Computed values

Calculations on Re2SSe3 [P3m1] (using the W2SSe3 cell parameters) with DFT (PBE) yield a DOS within ~0.2 eV of E_F of 0.818 states/eV per atom.
Calculations on InI [Cmcm] with DFT-LDA (remark: without LO-TO splitting) yield a highest Γ-point phonon frequency of 94 1/cm.
With PBE+D3(BJ), we obtain for In3GaSe4 [P3m1] ((0001)-plane biaxial strain: +2%) a strain along the (0001) plane normal of -1.325 %.
With PBE+U, we obtain for Cs2MnO3 [Cmce] a unit-cell parameter a of 6.148 angstrom, a lattice parameter b of 12.74 angstrom and a c lattice constant of 14.15 angstrom.
Calculations on Hf2TaMoSi4 [Pmm2] with WC yield a DOS within ~0.2 eV of E_F of 0.430 states/eV per atom.
With BLYP, we obtain for rock salt InN [Fm-3m] (using the ZrN cell parameters) a G_VRH of 108.8 GPa, an E_VRH of 275.4 GPa, a single-crystal elastic constant C11 of 322.0 GPa, a single-crystal elastic constant C12 of 132.9 GPa, a single-crystal elastic constant C44 of 119.5 GPa and a ν_H of 0.266.
With rev-vdW-DF2, we obtain for PbSi3C3Sn [P3m1] (uniaxial strain ε = +3% along [11-20]) a mean distance to the closest neighbouring atom of 2.067 angstrom, a minimum first-shell distance around C of 1.907 angstrom and a longest C bond length in the first coordination shell of 2.196 angstrom.
With SevenNet-0 (machine-learned potential), we obtain for Bi2PtSnO6 [R-3] a mean atomic volume of 14.3 Å3/atom.